According to HSE06, NiBe3Cd4Sn8P16 (space group I-4) has a computed band gap of 1.05 eV. According to r²SCAN, BeRe2O8 (beryllium perrhenate) (space group P-4m2) (spin-restricted) has a density of 3.07 g/cm³ and a cohesive energy of 5.65 eV/atom. At the r²SCAN level, the (111) face of Zr4MnCu (space group I422) shows a surface energy of 1.73 J/m². According to r²SCAN, the (112) face of florenskyite (TiFeP) (slab: large) has an adsorption energy of N by r2SCAN of -1.72 eV.